{"compound": "orthorhombic dicalcium silicide", "system": "substitutional magnesium on the calcium site, 4c position, (x, y, z) = (0.15, 0.25, 0.58), growth chemical potentials minimizing the defect's E_form", "method": "r²SCAN with HSE06 band edges", "defect formation energy at mid-gap [eV]": 0.21}
{"compound": "Pb0.867Cu0.133S", "space_group": "Fm-3m", "system": "random alloy", "method": "r²SCAN+rVV10", "remark": "The cell didn't keep the structure that is given, since its atoms moved up to 1.4 Å from their sites, so its values are those of a distorted form", "ΔE_mix [meV per atom]": 54.9, "interaction parameter Ω [eV per shared site]": 0.950, "net spin magnetization [μB/atom]": 0.01, "ρ [g/cm^3]": 7.27, "(V − V_Vegard)/V_Vegard [%]": 3.4}
{"compound": "2H-WS2", "space_group": "P63/mmc", "system": "Re on W's site", "method": "HSE", "remark": "the donor level of Re_W is probably too deep", "donor level (+/0) above E_v [eV]": 1.06, "donor level (+/0) below E_c [eV]": 0.44, "acceptor level (0/-) above E_v [eV]": 1.47, "acceptor level (0/-) below E_c [eV]": 0.03}
{"compound": "beta-gallium sesquioxide", "system": "beryllium–beryllium complex (Be_Ga–Be_Ga)", "method": "PBE0", "acceptor level (0/-) above E_v [eV]": 1.55, "double acceptor level (-/2-) above E_v [eV]": 1.99}